Calculated properties

CrTeBr (No. 59) by r2SCAN+rVV10 => formation energy per atom -0.71 eV/atom
Tl3SbS4 (No. 217) by r2SCANh => theoretical Eg^dir 2.35 eV, theoretical electronic band gap Eg with SOC included 1.84 eV, density ρ 6.09 g/cc, decomposition energy ΔEd (compound minus competing phases) 24 meV atom⁻¹ [experiment: Tl3SbS4 (P1): density 6.45 g/cm³ (X-ray density, X-ray diffraction)]
alpha-NaFeO2 (No. 166) by r2SCAN => density ρ 4.37 g/cc, decomposition energy ΔEd (compound minus competing phases) 53 meV atom⁻¹, cohesive energy of the solid 4.60 eV/atom [experiment: NaFeO2 (phase not stated): density 4.05 g/cm³]
CaP2N4 (Ama2) by r2SCAN => density ρ 3.25 g/cc, cohesive energy of the solid 5.04 eV/atom
UCoAs2 (No. 129) by PBE => formation energy per atom -0.58 eV/atom
CuScSe2 (No. 156) by r2SCAN+rVV10 => net magnetic moment μ 0.00 μB/atom
CsGaSi3As4 (No. 8) by r2SCAN => bulk modulus B0 35 GPa
KLi2GdN2 (No. 164) by r2SCAN => bulk modulus B0 59 GPa